First-principles data

| Crystal | Space group | Method | Result |
|---|---|---|---|
| Li₂AlBSe₄ | I4̄, no. 82 | DFT-HSE06 | calculated minimum direct band gap 3.508 eV |
| SrPbO₃ | C2/m, no. 12 | DFT-r2SCAN | ε_s 12.6 |